DFT results

AuAsTe4 (C2/m), under 6 GPa pressure
functional: PET-OMat-S (machine-learned potential)
lowest optical phonon at the zone centre (negative if imaginary): 45.58 cm⁻¹

Zn2GeSiAs4 (I-4)
functional: MACE-MPA-0 (machine-learned potential)
formation energy: -0.19 eV per atom

AuMgCu2 (P4/mmm)
functional: HISS
remark: without LO-TO splitting
highest zone-center phonon: 275 cm⁻¹

Rb2MnSnS4 (I-42m)
functional: N12
formation energy: -0.69 eV per atom

Ba3SnS4O (R3m)
functional: MACE-MPA-0 (machine-learned potential)
remark: without LO-TO splitting
highest zone-center phonon: 585 cm⁻¹

AcScTeO6 (P312)
functional: r2SCAN
theoretical band gap: 3.66 eV

Hg2Al3GaSe4 (Cm)
functional: PBEsol
remark: doubtful: the cells may differ in a second way, such as a distortion that only some of them made, so their differences needn't come from the stated change
mean distance to the nearest neighbour: 2.611 Å

Nb5Hf (C2/m)
functional: PET-OMat-S (machine-learned potential)
volume: 18.9 Å³ per atom

Pt3CuAl2 (P3m1), on the lattice of Ag3CuAl2
functional: PBEsol
remark: without LO-TO splitting
highest zone-center phonon: 304 cm⁻¹

Y2BiO2 (I4/mmm), +4.5% uniaxial strain along [100], other dimensions held
functional: r2SCAN
remark: without LO-TO splitting
highest zone-center phonon: 512 cm⁻¹

Ta4WMoRu2 (Amm2)
functional: vdW-DF3-opt1
theoretical band gap: 0.00 eV

CsRb2TcO4 (I-4)
functional: r2SCAN+rVV10
remark: doubtful: it relaxed to a cell whose proportions differ from the given one's by over 8%
formation energy: -1.72 eV per atom